DFT results

| formula | space group | theory | remark | result |
|---|---|---|---|---|
| Mg3ZnSi2O8 | Cm | HSE06 | without LO-TO splitting | highest zone-center phonon 890 cm-1 |
| ScMgAl | Imma | optB88-vdW | - | formation energy -0.22 eV/atom |
| Cd2HgBeS4 | Pmm2 | PBEsol | - | formation energy -0.60 eV/atom |
| ScLaPt2Al2 | P-3m1 | PBEsol | - | elastic constant C33 111.0 GPa; elastic constant C44 8.29 GPa; Poisson's ratio (Hill average) 0.399 |